crystal & case & method & remark & result \\
\hline
CCCHCHCO* → CCHCHCC* + O* on Rh(100) & - & harmonic transition-state theory on rev-vdW-DF2 & this method missed its lab check on barriers & log10 of the forward rate constant in s⁻¹ at 200 °C 0.9; log10 of the forward rate constant in s⁻¹ at 300 °C 3.1; log10 of the forward rate constant in s⁻¹ at 400 °C 4.5; log₁₀(k_−1/s⁻¹), reverse step, per site with θ = 1 for each reacting adsorbate, T = 300 °C 5.3 \\
H abstraction from one dmpd ligand, Ru(dmpd)2* → Ru(CH$_{3}$C(CH)CHC(CH$_{2}$)CH$_{3}$)(dmpd)* + H*, on CO-covered Ru(10$\bar{1}$5) (5.9 nm⁻²) & 1.69 nm² cell, dmpd: 2,4-dimethylpentadienyl & harmonic transition-state theory on RPBE//rev-vdW-DF2 & may be too fast, as any rise to the separated fragments isn't counted; the reactant is unbound in this method, so this means little & log10 of the forward rate constant in s⁻¹ at 200 °C 12.8; log10 of the forward rate constant in s⁻¹ at 300 °C 12.8; log10 of the forward rate constant in s⁻¹ at 400 °C 12.8 \\
step Ir(1,3-CHD)* ⟶ Ir(cyclo[CH$_{2}$CHCHCHCHCH])* + H* on the (211) surface of Ir & chd: 1,3-cyclohexadiene & harmonic transition-state theory on r2SCAN+rVV10//rev-vdW-DF2 & the same calculation in rev-vdW-DF2 missed its lab check on barriers; the barrier may be far too high, as the path may not begin at the reactant's lowest pose & log10 of the forward rate constant in s⁻¹ at 200 °C 10.6; log10 of the forward rate constant in s⁻¹ at 300 °C 11.0; log10 of the forward rate constant in s⁻¹ at 400 °C 11.3; log₁₀(k_−1/s⁻¹), reverse step, per site with θ = 1 for each reacting adsorbate, T = 300 °C 4.0 \\
the reaction MoOCl3* + B* → MoOCl2* + BCl* on Mo(110) precovered with 23.2 B per nm² & 1.12 nm² cell & harmonic transition-state theory on optB88-vdW//rev-vdW-DF2 & the same calculation in rev-vdW-DF2 missed its lab check on clean surfaces' barriers; may be too fast, as any rise to the separated fragments isn't counted & log10 of the forward rate constant in s⁻¹ at 200 °C, per site at unit coverages 5.0; log10 of the forward rate constant in s⁻¹ at 300 °C, per site at unit coverages 6.4; log10 of the forward rate constant in s⁻¹ at 400 °C, per site at unit coverages 7.5 \\